First-principles data

At the PBEsol level, migration of the gallium interstitial in beta-silicon carbide (path: the lowest for long-range travel, charge +3) (remark: a rival form or path lies close; not checked against measurements) shows a lowest principal value of the saddle's elastic dipole less the ground state's orientation average (positive if it expands the crystal) of -5.8 eV, a middle principal value of the saddle's elastic dipole less the ground state's orientation average (positive if it expands the crystal) of 6.5 eV and a highest principal value of the saddle's elastic dipole less the ground state's orientation average (positive if it expands the crystal) of 6.5 eV.

According to r2SCAN, migration of the manganese interstitial in wurtzite aluminum nitride (space group P63mc, No. 186) (path: the lowest for long-range travel within one plane, charge +2) (remark: the supercell may bias an open shell's anisotropy; not checked against measurements) has a lowest principal value of the saddle's elastic dipole less the ground state's orientation average (positive if it expands the crystal) of -1.5 eV, a middle principal value of the saddle's elastic dipole less the ground state's orientation average (positive if it expands the crystal) of -1.1 eV and a highest principal value of the saddle's elastic dipole less the ground state's orientation average (positive if it expands the crystal) of 10.3 eV.

According to r2SCAN, migration of the sodium interstitial in monoclinic hafnium oxide (path: the lowest for long-range travel within one plane, charge +1) (remark: a rival form or path lies close; not checked against measurements) has a lowest principal value of the saddle's elastic dipole less the ground state's orientation average (positive if it expands the crystal) of -4.9 eV, a middle principal value of the saddle's elastic dipole less the ground state's orientation average (positive if it expands the crystal) of 8.4 eV and a highest principal value of the saddle's elastic dipole less the ground state's orientation average (positive if it expands the crystal) of 13.4 eV.

At the PBEsol level, migration of the argon interstitial in wurtzite gallium nitride (space group P63mc, No. 186) (path: the lowest for long-range travel within one plane, charge 0) (remark: not checked against measurements) shows a lowest principal value of the saddle's elastic dipole less the ground state's orientation average (positive if it expands the crystal) of -11.7 eV, a middle principal value of the saddle's elastic dipole less the ground state's orientation average (positive if it expands the crystal) of 7.5 eV and a highest principal value of the saddle's elastic dipole less the ground state's orientation average (positive if it expands the crystal) of 9.0 eV.

According to HSE06, migration of the carbon interstitial in zincite (zinc oxide) (path: the lowest for long-range travel within one plane, charge +2) (remark: a rival form or path lies close; not checked against measurements) has a lowest principal value of the saddle's elastic dipole less the ground state's orientation average (positive if it expands the crystal) of -7.6 eV, a middle principal value of the saddle's elastic dipole less the ground state's orientation average (positive if it expands the crystal) of -0.6 eV and a highest principal value of the saddle's elastic dipole less the ground state's orientation average (positive if it expands the crystal) of 1.0 eV.

At the HSE06 level, Na migration by the interstitial mechanism in zinc-blende GaAs (space group F-43m) (path: the lowest for long-range travel, charge +1) (remark: the same calculation in r2SCAN missed its lab check) shows a lowest principal value of the saddle's elastic dipole less the ground state's orientation average (positive if it expands the crystal) of -3.1 eV, a middle principal value of the saddle's elastic dipole less the ground state's orientation average (positive if it expands the crystal) of 5.3 eV and a highest principal value of the saddle's elastic dipole less the ground state's orientation average (positive if it expands the crystal) of 5.3 eV.

At the r2SCAN level, Li migration by the interstitial mechanism in θ-Al2O3 (space group C2/m) (path: the lowest for long-range travel along one line, charge +1) (remark: not checked against measurements) shows a lowest principal value of the saddle's elastic dipole less the ground state's orientation average (positive if it expands the crystal) of -2.4 eV, a middle principal value of the saddle's elastic dipole less the ground state's orientation average (positive if it expands the crystal) of -0.6 eV and a highest principal value of the saddle's elastic dipole less the ground state's orientation average (positive if it expands the crystal) of 5.2 eV.